Cr2Mo4O9 (P-3c1) by derived from the RPA on the spins' coupling (on r2SCAN+U's orbitals) -> lead of the best antiparallel order over parallel spins by the RPA 354 meV per magnetic atom
monoclinic FeO(OH)·H2O (P2_1/c) by derived from the RPA on the spins' coupling (on r2SCAN+U's orbitals) -> lead of the best antiparallel order over parallel spins by the RPA 158 meV per magnetic atom
rhombohedral H2 Ni6 O7 (R-3m) by derived from the RPA on the spins' coupling (on r2SCAN+U's orbitals) -> lead of the best antiparallel order over parallel spins by the RPA 93 meV per magnetic atom
tetragonal Li2 Mn2 Na2 P2 S1 (I4mm) by derived from the RPA on the spins' coupling (on r2SCAN+U's orbitals) -> lead of the best antiparallel order over parallel spins by the RPA 471 meV per magnetic atom
infinite-layer CaCuO2 by derived from the RPA on the spins' coupling (on r2SCAN+U's orbitals) -> lead of the best antiparallel order over parallel spins by the RPA 257 meV per magnetic atom
monoclinic Fe12O15(OH)6·H2O (C2) by derived from the RPA on the spins' coupling (on r2SCAN+U's orbitals) -> lead of the best antiparallel order over parallel spins by the RPA 208 meV per magnetic atom
AgMn2GaTe4 (C2) by derived from the RPA on the spins' coupling (on r2SCAN+U's orbitals) -> lead of the best antiparallel order over parallel spins by the RPA 254 meV per magnetic atom
monoclinic La5Cr5O14 (lanthanum chromium oxide) (C2/c) by derived from the RPA on the spins' coupling (on r2SCAN+U's orbitals) -> lead of the best antiparallel order over parallel spins by the RPA 201 meV per magnetic atom
orthorhombic Tb2CuO4 (terbium copper oxide) (Cmce) by derived from the RPA on the spins' coupling (on r2SCAN+U's orbitals) -> lead of the best antiparallel order over parallel spins by the RPA 184 meV per magnetic atom
orthorhombic Br3 Cl3 Fe1 W1 (Pmma) by derived from the RPA on the spins' coupling (on r2SCAN+U's orbitals) -> lead of the best antiparallel order over parallel spins by the RPA 274 meV per magnetic atom
monoclinic Fe3O3(OH)3·H2O (P2_1) by derived from the RPA on the spins' coupling (on r2SCAN+U's orbitals) -> lead of the best antiparallel order over parallel spins by the RPA 168 meV per magnetic atom
orthorhombic F1 O1 V1 (Pmn2_1) by derived from the RPA on the spins' coupling (on r2SCAN+U's orbitals) -> lead of the best antiparallel order over parallel spins by the RPA -14 meV per magnetic atom
monoclinic Cr1 O5 Si2 (C2/m) by derived from the RPA on the spins' coupling (on r2SCAN+U's orbitals) -> lead of the best antiparallel order over parallel spins by the RPA 156 meV per magnetic atom
Na4Li2Co2O5 (P42/mnm) by derived from the RPA on the spins' coupling (on r2SCAN+U's orbitals) -> lead of the best antiparallel order over parallel spins by the RPA 110 meV per magnetic atom
orthorhombic Co(H2PO2)Cl·H2O (Pbca) by derived from the RPA on the spins' coupling (on r2SCAN+U's orbitals) (remark: too small to rank the orders) -> lead of the best antiparallel order over parallel spins by the RPA 3 meV per magnetic atom
monoclinic Re(NH3)2O(OH)2·2H2O (C2) by derived from the RPA on the spins' coupling (on r2SCAN+U's orbitals) -> lead of the best antiparallel order over parallel spins by the RPA 569 meV per magnetic atom